Computed values

Task: estimate the HSE06 on r2SCAN geometries result for a Zn atom (bonded to 4 O; 3.88 Å from the defect) (the higher in coupling of 2 such) at an O vacancy (charge 0; the missing O was bonded to 1 In and 3 Zn; nearest metals Zn at 1.4 Å, Zn at 1.8 Å, In at 2.0 Å, Zn at 2.5 Å and Zn at 3.1 Å) in amorphous In-Zn-O with In:Zn = 1:3 (remark: such values missed their lab check; a learned potential made the glass; the structure isn't a minimum in HSE06).
Answer: C_Q (e²qQ/h) of ⁶⁷Zn 13.1 MHz

Q: What does ωB97M-V//r2SCAN+rVV10 give for atomic H adsorbed on amorphous HfO2 with 6.7 OH per nm² (coverage 0.84 per nm²) (remark: not checked against measurements; one small patch, and a learned potential made the glass)?
A: The E_ads (negative for stable adsorption) is -0.45 eV and the adsorption energy referenced to half a gas-phase H2 molecule is 1.90 eV.

Q: What does HSE06 give for hydrogen interstitial near the interface between orthorhombic HfO2(100) and amorphous SiO2 (host a-SiO2, depth from interface 2: 0.8 Å, bonded neighbors: 1 O at q = +1, 2 Hf at q = -1) (remark: one site in one model; its depth differs with its charge; this method missed its lab check; includes rebonding)?
A: The mass-weighted structural difference between the equilibrium geometries in charge states +1 and -1 is 8.2 amu^½ Å.

Q: What does HSE06 give for a Cl atom occupying a C lattice site next to an interstitial H atom in 4H-carborundum [P63mc, hexagonal] (4H polytype, charge -1, spin 1/2, on the hexagonal site of C, about C1 symmetry, nucleus: Si with 4 C at 1.89 to 1.91 Å and 1 Si at 2.64 Å, 2.64 Å from the atom with the most spin) (remark: rough, as it's sensitive to the k-mesh; the isotropic part lacks core polarization)?
A: The isotropic ²⁹Si hyperfine parameter A_iso is -2.11 MHz and the axial component b of the ²⁹Si hyperfine tensor (A∥ = a + 2b) is -1.64 MHz.

Q: What does ωB97M-V/SMD//B3LYP-D4 give for the intermediate in the aqueous cleavage of the Si-H bond of Si(OSiH3)3-H (a cluster model of silicon's native oxide) by NH3 (3 further explicit waters, etchant at 1 mol/L, associative path; at this point: adduct)?
A: The Wiberg bond index (WBI) for the Si-H bond to the departing group is 0.78, the IAO net charge q(Si) of the central atom is 1.54 e, the IAO atomic charge on the departing H atom is -0.27 e and the Wiberg bond order (WBO) of the new silicon–nitrogen bond is 0.42.

Task: estimate the harmonic transition-state theory on RPBE//rev-vdW-DF2 result for the Langmuir–Hinshelwood step Ti(CH3)* + H* → Ti* + CH4* on the N/Ti-terminated (100) face of TiN (remark: the saddle is only one stage's, and another may be higher; DFT didn't follow the whole path).
Answer: common logarithm of the rate constant of the back reaction in s⁻¹ per site, at 300 °C and unit coverages 10.6

Q: What does HSE06 give for Y on Mo's site in free-standing monolayer 2H-MoTe2 (remark: not checked against measurements)?
A: The E_f(q = 0), μ_Y = μ(hcp Y), μ_Mo = μ(bcc Mo) is -0.57 eV.

Task: estimate the r²SCAN result for barium-doped ZrO2, antipolar orthorhombic phase (Pbca), 3.12% of cation sites doped, 1.56% of oxygen sites vacant as compensation (epitaxially strained to the (001) plane of the polar phase at -2% biaxial strain, in its own lowest-energy orientation, single Zr31BaO63 SQS) (remark: not checked against measurements).
Answer: energy relative to the polar o-phase (Pca2_1) film -38.4 meV per formula unit